When KBi2 in Fd-3m (biaxially strained by +3.6% in the (001) plane) is calculated with PET-MAD-S 1.6 (machine-learned potential), the mean atomic volume is 37.1 Å³ per atom.
We ran PBEsol+D3 on In2GaP3 in Imm2 (under uniaxial strain of +1.6% in the [010] direction, other dimensions fixed) and found that its electron band mass is 0.07 m_0.
When Sn2CGe in P-4m2 is calculated with PET-OMat-S (machine-learned potential), the lowest Γ-point phonon frequency excluding acoustic modes (imaginary reported as negative) is 73.70 1/cm.
We ran DFT-LDA on Ti2SSe2Te in P3m1 (biaxially strained by +3% in the (0001) plane) (remark: doubtful) and found that its DOS near EF (about ±0.2 eV) is 0.525 states/eV per atom.